GGA-PBEsol run on Ba1 N4 Sr1 Ti2 [P4mm] (remark: doubtful) finished: static relative permittivity = 38
LDA run on C6 Hf1 Ta2 V3 [P4mm] finished: D(E) averaged from about 0.4 eV below to about 0.4 eV above E_F = 0.533 states/eV per atom
r²SCAN run on Ba2 Cd3 Ge4 Mg1 [C222], +1% biaxial strain in the (001) plane finished: cell parameter a = 6.703 Å, unit cell dimension b = 11.42 Å, length of lattice vector c = 6.592 Å, volumetric mass density = 6.100 g/cm³, average nearest-neighbor distance = 2.872 Å, shortest Mg–neighbor distance in the first coordination shell = 2.776 Å
r²SCAN run on Mg1 Se3 Si1 [R-3] finished: cell volume per atom = 21 A^3/atom
r²SCAN run on Cu2InGaO4 [Pmma] finished: frequency of the lowest Γ-point optical mode (negative values denote imaginary frequencies) = 43.79 cm⁻¹, mean κ_lat (T = 300 K) = 14.16 W/(m K), lattice thermal conductivity (κ_xx + κ_yy + κ_zz)/3 at room temperature with one isotope per element = 14.28 W/(m K)
HSE06 run on Cu2 Ge1 La2 Sn1 [P-6m2] (remark: doubtful: it includes the strain energy of another functional's geometry) finished: E_form = -0.7 eV atom⁻¹
GGA-PBEsol run on Ge1 Mg6 O8 [Fm-3m], -3% biaxial strain in the (001) plane finished: computed smallest direct gap = 4.431 eV
GGA-PBEsol run on Ca2 Mg1 Te3 [P-3m1] finished: single-crystal elastic constant C13 = 29.25 GPa, single-crystal elastic constant C33 = 73.06 GPa, single-crystal elastic constant C44 = 30.57 GPa, Poisson's ratio (Voigt–Reuss–Hill average) = 0.253, aggregate compressional wave velocity V_P = 4.118 km s⁻¹, polycrystalline transverse sound velocity = 2.369 km s⁻¹
GGA-PBEsol run on I5 Rb2 S1 Ta1 [I4mm] (remark: without LO-TO splitting) finished: highest optical phonon frequency at Γ = 472 cm⁻¹
r²SCAN run on rhombohedral double perovskite Ba2BiSbO6 (remark: without LO-TO splitting) finished: highest optical phonon frequency at Γ = 685 cm⁻¹
GGA-PBEsol run on InAl3P4 [P-4m2] finished: frequency of the lowest Γ-point optical mode (negative values denote imaginary frequencies) = 73.45 cm⁻¹, mean κ_lat (T = 300 K) = 28.48 W/(m K), κ_lat ⊥ c at room temperature = 34.10 W/(m K), κ_L,c(300 K) = 17.23 W/(m K), lattice thermal conductivity (κ_xx + κ_yy + κ_zz)/3 at room temperature with one isotope per element = 28.52 W/(m K)
GGA-PBEsol run on Au1 C2 Cs1 [P42/mmc] finished: cell volume per atom = 29 A^3/atom
SevenNet-0 (machine-learned potential) run on Cs2 F1 Nb1 O3 [I4mm] (remark: without LO-TO splitting) finished: highest optical phonon frequency at Γ = 780 cm⁻¹
PET-OMAD-S (machine-learned potential) run on C2 Si1 Ti1 [P3m1], at 3 GPa finished: mean κ_lat (T = 300 K) = 77.47 W/(m K), κ_lat ⊥ c at room temperature = 91.94 W/(m K), κ_L,c(300 K) = 48.53 W/(m K), lattice thermal conductivity (κ_xx + κ_yy + κ_zz)/3 at room temperature with one isotope per element = 82.94 W/(m K)
HSE06 run on At2 Cl2 Cs2 Pb1 [I4/mmm], -1% uniaxial strain along [110] finished: computed smallest direct gap = 3.075 eV
r2SCAN+rVV10 run on Mn1 Ni1 Sr1 Zn1 [R3m] finished: cell volume per atom = 21 A^3/atom
DD-RSH-CAM run on Al3 B1 N4 [P-43m], +1% biaxial strain in the (110) plane finished: computed energy gap = 5.4 eV
r²SCAN run on Al1 Ga1 In1 N3 [Cm] finished: m_e* = 0.18 m_0
PET-MAD-S 1.6+D3(BJ) (machine-learned potential) run on BaYSe2F [P4/mmm] (remark: without LO-TO splitting) finished: highest optical phonon frequency at Γ = 433 cm⁻¹
GGA-PBEsol run on In5P3As2 [Cm], at 2 GPa finished: cell volume per atom = 26 A^3/atom
GGA-PBEsol run on Au1 Cl2 I1 K4 [P2/m] finished: E_form = -1.4 eV atom⁻¹
HSE06 run on Ta1 Ti1 W2 [Imm2] finished: cell volume per atom = 16 A^3/atom
HSE06 run on Mo2 Ta1 Ti1 W4 [P-4m2] (remark: doubtful: it includes the strain energy of another functional's geometry) finished: E_form = -0.1 eV atom⁻¹
HSE06 run on YAu5As [P4/mmm], on the lattice of YPt5As finished: D(E) averaged from about 0.2 eV below to about 0.2 eV above E_F = 0.332 states/eV per atom